compound & system & method & remark & 0/-2 trap level above the valence band edge of amorphous La$_2$O$_3$ [eV] \\
\hline
oxygen interstitial near the heterointerface of an amorphous La$_2$O$_3$ film on amorphous SiO$_2$ & within amorphous La$_2$O$_3$, 1.8 Å off interface 1, attached to 4 La in charge state q = +2, to 4 La in charge state q = -2 & HISS & one site in one model; includes a wider rearrangement of the stack; the defect moves or rebonds away from this site; not converged with the cell's size; the same calculation in HSE06 missed its lab check & 2.27 \\